Calculated properties

a shorted capacitor of polar (Pca21) Hf0.5Zr0.5O2 (001) between W(110) electrodes, 8 cation planes thick, ordered alloy, bcc W strained to fit the film, abrupt single-domain model, polarization counted from cubic fluorite, with Ti in place of all the outermost cations at its top interface, polarized toward the top interface | PBEsol on r2SCAN+rVV10 geometries (remark: the same calculation in HSE06 missed its lab check) | electron barrier (interface that the polarization points away from): 1.44 eV | electron barrier (interface that the polarization points toward): 1.67 eV | hole barrier (interface that the polarization points away from): 2.62 eV | hole barrier (interface that the polarization points toward): 2.38 eV
MFM capacitor at V = 0 (film: Pca21 Hf0.5Zr0.5O2 (001), both electrodes: TiN (111) with Ti termination), thickness 8 cation planes, ordered alloy, NaCl-type TiN strained to the film, abrupt single-domain model, cubic fluorite as the polarization reference, top interface with 1/2 additional F per outermost cation, polarization down (away from the top) | r2SCAN+rVV10 (remark: the same calculation in HSE06 missed its lab check) | electron barrier (interface that the polarization points away from): 0.55 eV | electron barrier (interface that the polarization points toward): 0.54 eV | hole barrier (interface that the polarization points away from): 4.04 eV | hole barrier (interface that the polarization points toward): 4.05 eV
short-circuited Al(111)/wurtzite Al0.67Sc0.33N(0001)/Al(111) capacitor, monodomain ferroelectric 8 cation layers thick, fcc Al strained to be commensurate with it, less abundant cation ordered into zigzag chains, sharp interfaces | r2SCAN+rVV10 (remark: the same calculation in HSE06 missed its lab check; an electrode reconstructed) | electron barrier (interface that the polarization points away from): 0.97 eV | electron barrier (interface that the polarization points toward): 1.14 eV | hole barrier (interface that the polarization points away from): 2.38 eV | hole barrier (interface that the polarization points toward): 2.22 eV
a shorted capacitor of wurtzite ZnO (0001) between Au(111) electrodes, 8 cation planes thick, fcc Au strained to fit the film, abrupt single-domain model | RPBE on r2SCAN+rVV10 geometries (remark: the same calculation in HSE06 missed its lab check; an electrode reconstructed; carriers spilled into the film in r2SCAN+rVV10, so barriers and fields reflect a pinned band edge, not the interface) | electron barrier (interface that the polarization points away from): 0.36 eV | electron barrier (interface that the polarization points toward): -0.13 eV | hole barrier (interface that the polarization points away from): 0.56 eV | hole barrier (interface that the polarization points toward): 1.05 eV
short-circuited Pt(111)/wurtzite Al0.67Sc0.33N(0001)/Pt(111) capacitor, 8 cation planes thick, ordered alloy with zigzag chains of the rarer cation, fcc Pt strained to fit the film, abrupt single-domain model, with 1/3 N removed and 1/3 O added for each outermost cation at its top interface, polarized away from the top interface | PBEsol with a finer k-mesh on r2SCAN+rVV10 geometries (remark: the same calculation in HSE06 missed its lab check) | electron barrier (interface that the polarization points away from): 1.69 eV | electron barrier (interface that the polarization points toward): 1.87 eV | hole barrier (interface that the polarization points away from): 1.17 eV | hole barrier (interface that the polarization points toward): 1.00 eV
shorted SrRuO3(001)/KNbO3(001)/SrRuO3(001) MFM stack (tetragonal P4mm ferroelectric, SrO electrode termination), 17 cation layers, NbO2-terminated, cubic perovskite SrRuO3 strained to match the film, abrupt interfaces, single domain | PBEsol on r2SCAN+rVV10 geometries (remark: the same calculation in HSE06 missed its lab check; carriers spilled into the film in r2SCAN+rVV10, so barriers and fields reflect a pinned band edge, not the interface) | electron barrier (interface that the polarization points away from): 0.03 eV | electron barrier (interface that the polarization points toward): -0.50 eV | hole barrier (interface that the polarization points away from): 1.52 eV | hole barrier (interface that the polarization points toward): 2.05 eV
ferroelectric Pca2_1 Hf0.5Zr0.5O2(111) film sandwiched between Ru(0001) electrodes under short-circuit conditions, 6 cation planes thick, ordered alloy, hcp Ru strained to fit the film, abrupt single-domain model, polarization counted from cubic fluorite, with 1/4 O removed for each outermost cation at its top interface, polarized toward the top interface | r2SCAN+rVV10 (remark: the same calculation in HSE06 missed its lab check) | electron barrier (interface that the polarization points away from): 1.80 eV | electron barrier (interface that the polarization points toward): 1.87 eV | hole barrier (interface that the polarization points away from): 2.79 eV | hole barrier (interface that the polarization points toward): 2.72 eV
shorted SrRuO3(001)/PbTiO3(001)/SrRuO3(001) MFM stack (tetragonal P4mm ferroelectric, RuO2 electrode termination), 17 cation planes thick, ending in PbO, cubic perovskite SrRuO3 strained to fit the film, abrupt single-domain model, with Ba in place of all the outermost cations at its top interface, polarized away from the top interface | RPBE on r2SCAN+rVV10 geometries (remark: the same calculation in HSE06 missed its lab check; sensitive to spin; a band edge is near the Fermi level in r2SCAN+rVV10, so carriers may spill into the film) | electron barrier (interface that the polarization points away from): 1.33 eV | electron barrier (interface that the polarization points toward): -0.02 eV | hole barrier (interface that the polarization points away from): 0.37 eV | hole barrier (interface that the polarization points toward): 1.72 eV
ferroelectric orthorhombic (Pca2_1) ZrO2(001) sandwiched between RhAl(110) electrodes under short-circuit conditions, 8-cation-layer monodomain film, abrupt interfaces, CsCl-type RhAl electrodes strained to match, cubic fluorite as the polarization reference | LDA on r2SCAN+rVV10 geometries (remark: the same calculation in HSE06 missed its lab check) | electron barrier (interface that the polarization points away from): 1.35 eV | electron barrier (interface that the polarization points toward): 1.55 eV | hole barrier (interface that the polarization points away from): 2.46 eV | hole barrier (interface that the polarization points toward): 2.26 eV
shorted SrRuO3(001)/BaTiO3(001)/SrRuO3(001) MFM stack (tetragonal P4mm ferroelectric, RuO2 electrode termination), 17 cation planes thick, ending in BaO, cubic perovskite SrRuO3 strained to fit the film, abrupt single-domain model, with La in place of all the outermost cations at its top interface, polarized away from the top interface | LDA on r2SCAN+rVV10 geometries (remark: the same calculation in HSE06 missed its lab check; sensitive to spin; a band edge is near the Fermi level in r2SCAN+rVV10, so carriers may spill into the film) | electron barrier (interface that the polarization points away from): 0.17 eV | electron barrier (interface that the polarization points toward): -0.07 eV | hole barrier (interface that the polarization points away from): 1.61 eV | hole barrier (interface that the polarization points toward): 1.84 eV
(0001)-oriented wurtzite AlN between short-circuited silicon-terminated CoSi2(001) electrodes, 8 cation layers thick, fluorite-structure CoSi2 strained to match the film, single domain with abrupt interfaces | HSE06 band edges on the r2SCAN+rVV10 line-up (remark: this method missed its lab check; an electrode reconstructed) | electron barrier (interface that the polarization points away from): 1.61 eV | electron barrier (interface that the polarization points toward): 2.79 eV | hole barrier (interface that the polarization points away from): 4.08 eV | hole barrier (interface that the polarization points toward): 2.90 eV
a shorted capacitor of wurtzite AlN (0001) between Ta(111) electrodes, 8 cation planes thick, bcc Ta strained to fit the film, abrupt single-domain model | r2SCAN+rVV10 (remark: the same calculation in HSE06 missed its lab check; an electrode reconstructed) | electron barrier (interface that the polarization points away from): 2.52 eV | electron barrier (interface that the polarization points toward): 2.61 eV | hole barrier (interface that the polarization points away from): 2.41 eV | hole barrier (interface that the polarization points toward): 2.32 eV
ferroelectric Pca2_1 Hf0.5Zr0.5O2(001) film sandwiched between Mo(110) electrodes under short-circuit conditions, 8 cation planes thick, ordered alloy, bcc Mo strained to fit the film, abrupt single-domain model, polarization counted from cubic fluorite, with 1/2 O removed and 1/2 F added for each outermost cation at its top interface, polarized toward the top interface | TASK on r2SCAN+rVV10 geometries (remark: the same calculation in HSE06 missed its lab check) | electron barrier (interface that the polarization points away from): 1.97 eV | electron barrier (interface that the polarization points toward): 1.86 eV | hole barrier (interface that the polarization points away from): 3.36 eV | hole barrier (interface that the polarization points toward): 3.48 eV
a shorted capacitor of wurtzite Al0.75Sc0.25N (0001) between C-ended TaC(111) electrodes, 8 cation planes thick, ordered alloy with zigzag chains of the rarer cation, rock-salt TaC strained to fit the film, abrupt single-domain model | PBEsol on r2SCAN+rVV10 geometries (remark: the same calculation in HSE06 missed its lab check) | electron barrier (interface that the polarization points away from): 1.77 eV | electron barrier (interface that the polarization points toward): 2.47 eV | hole barrier (interface that the polarization points away from): 1.92 eV | hole barrier (interface that the polarization points toward): 1.22 eV
(0001)-oriented wurtzite Al0.67Sc0.33N between short-circuited carbon-terminated TaC(111) electrodes, idealized single-domain stack with sharp interfaces, film of 8 cation planes with minority cations ordered in zigzag chains, its in-plane lattice imposed on TaC (NaCl prototype) | PBEsol in Quantum ESPRESSO on r2SCAN+rVV10 geometries (remark: the same calculation in HSE06 missed its lab check) | electron barrier (interface that the polarization points away from): 1.47 eV | electron barrier (interface that the polarization points toward): 1.85 eV | hole barrier (interface that the polarization points away from): 1.42 eV | hole barrier (interface that the polarization points toward): 1.04 eV
t-BaTiO3(001) (space group P4mm) between Rh-terminated RhAl(001) electrodes in short circuit, 16 cation planes thick, ending in TiO2 below and BaO above, CsCl-type RhAl strained to fit the film, abrupt single-domain model, polarized toward the top interface | RPBE on r2SCAN+rVV10 geometries (remark: the same calculation in HSE06 missed its lab check; the electrode is strained by up to 5.7%; a band edge may be pinned at the Fermi level) | electron barrier (interface that the polarization points away from): 0.26 eV | electron barrier (interface that the polarization points toward): 0.42 eV | hole barrier (interface that the polarization points away from): 1.66 eV | hole barrier (interface that the polarization points toward): 1.49 eV
MFM capacitor at V = 0 (film: Pca21 Hf0.5Zr0.5O2 (001), both electrodes: MoN (0001) with N termination), 8-cation-layer film, cation-ordered, MoN electrodes (NiAs structure) strained to the film's lattice, monodomain, sharp interfaces, polarization referenced to the cubic fluorite phase | PBEsol with a finer k-mesh on r2SCAN+rVV10 geometries (remark: the same calculation in HSE06 missed its lab check; the electrode is strained by up to 8.1%; an electrode reconstructed) | electron barrier (interface that the polarization points away from): 2.36 eV | electron barrier (interface that the polarization points toward): 2.71 eV | hole barrier (interface that the polarization points away from): 1.70 eV | hole barrier (interface that the polarization points toward): 1.35 eV
a shorted capacitor of polar (Pca21) HfO2 (001) between Ir(111) electrodes, 8 cation planes thick, fcc Ir strained to fit the film, abrupt single-domain model, polarization counted from cubic fluorite | self-consistent HSE06 on r2SCAN+rVV10 geometries (remark: the same calculation in HSE06 missed its lab check; the electrode is strained by up to 6.4%; a hybrid is unreliable in the metal) | electron barrier (interface that the polarization points away from): 3.48 eV | electron barrier (interface that the polarization points toward): 3.46 eV | hole barrier (interface that the polarization points away from): 2.66 eV | hole barrier (interface that the polarization points toward): 2.67 eV
a shorted capacitor of tetragonal (P4mm) KNbO3 (001) between Rh(001) electrodes, 17 cation planes thick, ending in KO, fcc Rh strained to fit the film, abrupt single-domain model | PBEsol on r2SCAN+rVV10 geometries (remark: the same calculation in HSE06 missed its lab check; a band edge is near the Fermi level in r2SCAN+rVV10, so carriers may spill into the film) | electron barrier (interface that the polarization points away from): 0.59 eV | electron barrier (interface that the polarization points toward): 0.03 eV | hole barrier (interface that the polarization points away from): 0.95 eV | hole barrier (interface that the polarization points toward): 1.51 eV
t-BaTiO3(001) (space group P4mm) between Ir-terminated IrAl(001) electrodes in short circuit, thickness 17 cation planes, terminated by TiO2, IrAl in the CsCl structure strained to match the ferroelectric, abrupt junctions, single-domain state | TASK on r2SCAN+rVV10 geometries (remark: the same calculation in HSE06 missed its lab check; the electrode is strained by up to 6.2%; carriers spilled into the film in r2SCAN+rVV10, so barriers and fields reflect a pinned band edge, not the interface) | electron barrier (interface that the polarization points away from): 0.36 eV | electron barrier (interface that the polarization points toward): -0.27 eV | hole barrier (interface that the polarization points away from): 2.26 eV | hole barrier (interface that the polarization points toward): 2.88 eV
a shorted capacitor of polar (Pca21) HfO2 (001) between Cu(111) electrodes, 8 cation planes thick, fcc Cu strained to fit the film, abrupt single-domain model, polarization counted from cubic fluorite | r2SCAN+rVV10 (remark: the same calculation in HSE06 missed its lab check; the electrode is strained by up to 5.3%) | electron barrier (interface that the polarization points away from): 2.54 eV | electron barrier (interface that the polarization points toward): 2.79 eV | hole barrier (interface that the polarization points away from): 2.46 eV | hole barrier (interface that the polarization points toward): 2.21 eV
shorted ZrO2-based FeCAP (Pca21 phase, (111) orientation) with Mo(111) electrodes, 6-cation-layer film, bcc-Mo strained to the film lattice, abrupt monodomain model, polarization referenced to the cubic fluorite phase | PBEsol on r2SCAN+rVV10 geometries (remark: the same calculation in HSE06 missed its lab check; the electrode is strained by up to 6.8%) | electron barrier (interface that the polarization points away from): 0.62 eV | electron barrier (interface that the polarization points toward): 0.90 eV | hole barrier (interface that the polarization points away from): 3.22 eV | hole barrier (interface that the polarization points toward): 2.94 eV
short-circuited Cu(111)/wurtzite AlN(0001)/Cu(111) capacitor, monodomain ferroelectric 8 cation layers thick, fcc Cu constrained to its in-plane lattice, abrupt interfaces | PBEsol on r2SCAN+rVV10 geometries (remark: the same calculation in HSE06 missed its lab check) | electron barrier (interface that the polarization points away from): 2.69 eV | electron barrier (interface that the polarization points toward): 2.32 eV | hole barrier (interface that the polarization points away from): 1.52 eV | hole barrier (interface that the polarization points toward): 1.89 eV
a shorted capacitor of polar (Pca21) ZrO2 (001) between N-ended MoN(0001) electrodes, 8 cation planes thick, NiAs-type MoN strained to fit the film, abrupt single-domain model, polarization counted from cubic fluorite | r2SCAN+rVV10 (remark: the same calculation in HSE06 missed its lab check; the electrode is strained by up to 7.6%; an electrode reconstructed) | electron barrier (interface that the polarization points away from): 1.68 eV | electron barrier (interface that the polarization points toward): 3.18 eV | hole barrier (interface that the polarization points away from): 2.75 eV | hole barrier (interface that the polarization points toward): 1.25 eV
a shorted capacitor of wurtzite AlN (0001) between C-ended TaC(111) electrodes, 8 cation planes thick, rock-salt TaC strained to fit the film, abrupt single-domain model | RPBE on r2SCAN+rVV10 geometries (remark: the same calculation in HSE06 missed its lab check) | electron barrier (interface that the polarization points away from): 1.32 eV | electron barrier (interface that the polarization points toward): 2.92 eV | hole barrier (interface that the polarization points away from): 3.06 eV | hole barrier (interface that the polarization points toward): 1.46 eV
a shorted capacitor of polar (Pca21) Hf0.5Zr0.5O2 (001) between O-ended IrO2(100) electrodes, 8 cation planes thick, ordered alloy, rutile IrO2 strained to fit the film, abrupt single-domain model, polarization counted from cubic fluorite | LDA on r2SCAN+rVV10 geometries (remark: the same calculation in HSE06 missed its lab check; the film became distorted at an interface) | electron barrier (interface that the polarization points away from): 3.01 eV | electron barrier (interface that the polarization points toward): 1.39 eV | hole barrier (interface that the polarization points away from): 0.96 eV | hole barrier (interface that the polarization points toward): 2.58 eV
t-KNbO3(001) (space group P4mm) between Co-terminated CoAl(001) electrodes in short circuit, thickness 17 cation planes, terminated by KO, CoAl in the CsCl structure strained to match the ferroelectric, abrupt junctions, single-domain state | PBEsol on r2SCAN+rVV10 geometries (remark: the same calculation in HSE06 missed its lab check; sensitive to spin; carriers spilled into the film in r2SCAN+rVV10, so barriers and fields reflect a pinned band edge, not the interface) | electron barrier (interface that the polarization points away from): 0.48 eV | electron barrier (interface that the polarization points toward): -0.17 eV | hole barrier (interface that the polarization points away from): 1.07 eV | hole barrier (interface that the polarization points toward): 1.71 eV
ferroelectric Pca2_1 Hf0.5Zr0.5O2(001) film sandwiched between Al(111) electrodes under short-circuit conditions, single-domain ordered-alloy film of 8 cation layers, abrupt interfaces, fcc-Al coherently strained to the film, cubic fluorite as the polarization reference | PBEsol with a finer k-mesh on r2SCAN+rVV10 geometries (remark: the same calculation in HSE06 missed its lab check; the electrode is strained by up to 6.9%) | electron barrier (interface that the polarization points away from): 1.28 eV | electron barrier (interface that the polarization points toward): 1.28 eV | hole barrier (interface that the polarization points away from): 2.74 eV | hole barrier (interface that the polarization points toward): 2.73 eV
a shorted capacitor of tetragonal (P4mm) BaTiO3 (001) between Pd(001) electrodes, 17 cation planes thick, ending in TiO2, fcc Pd strained to fit the film, abrupt single-domain model | r2SCAN+rVV10 (remark: the same calculation in HSE06 missed its lab check; carriers spilled into the film in r2SCAN+rVV10, so barriers and fields reflect a pinned band edge, not the interface) | electron barrier (interface that the polarization points away from): 0.40 eV | electron barrier (interface that the polarization points toward): -0.25 eV | hole barrier (interface that the polarization points away from): 1.81 eV | hole barrier (interface that the polarization points toward): 2.46 eV
ferroelectric orthorhombic (Pca2_1) ZrO2(001) sandwiched between WSi2(110) electrodes under short-circuit conditions, 8 cation planes thick, tetragonal WSi2 strained to fit the film, abrupt single-domain model, polarization counted from cubic fluorite | RPBE on r2SCAN+rVV10 geometries (remark: the same calculation in HSE06 missed its lab check; the electrode is strained by up to 7.2%) | electron barrier (interface that the polarization points away from): 1.18 eV | electron barrier (interface that the polarization points toward): 1.83 eV | hole barrier (interface that the polarization points away from): 2.78 eV | hole barrier (interface that the polarization points toward): 2.14 eV
a shorted capacitor of tetragonal (P4mm) BaTiO3 (001) between TiC(001) electrodes, 17 cation planes thick, ending in BaO, rock-salt TiC strained to fit the film, abrupt single-domain model | TASK on r2SCAN+rVV10 geometries (remark: the same calculation in HSE06 missed its lab check; the electrode is strained by up to 8.2%; carriers spilled into the film in r2SCAN+rVV10, so barriers and fields reflect a pinned band edge, not the interface) | electron barrier (interface that the polarization points away from): -0.19 eV | electron barrier (interface that the polarization points toward): 0.13 eV | hole barrier (interface that the polarization points away from): 2.82 eV | hole barrier (interface that the polarization points toward): 2.50 eV
MFM capacitor at V = 0 (film: Pca21 HfO2 (111), both electrodes: WN (0001) with N termination), 6-cation-layer monodomain film, abrupt interfaces, NiAs-type WN electrodes strained to match, cubic fluorite as the polarization reference | RPBE on r2SCAN+rVV10 geometries (remark: the same calculation in HSE06 missed its lab check; the electrode is strained by up to 5.0%; an electrode reconstructed) | electron barrier (interface that the polarization points away from): 1.89 eV | electron barrier (interface that the polarization points toward): 2.71 eV | hole barrier (interface that the polarization points away from): 2.64 eV | hole barrier (interface that the polarization points toward): 1.83 eV